Computed values

crystal & symmetry & functional & remark & result \\
\hline
trigonal Co$_{2}$Ca$_{3}$O$_{5}$ & P$\bar{3}$m1, No. 164 & r2SCAN+U & the magnetic order is undecided & maximum on-site magnetic moment 2.64 μB; J$_{s}$ 0.00 T; E(lowest non-FM order) − E(FM) 0.0 meV per magnetic atom \\
monoclinic Al$_{2}$FeTa & C2/m, No. 12 & DFT (r2SCAN) & - & maximum on-site magnetic moment 1.85 μB; J$_{s}$ 0.03 T; abs((N_↑ − N_↓)/(N_↑ + N_↓)) at E$_{F}$ 5 % \\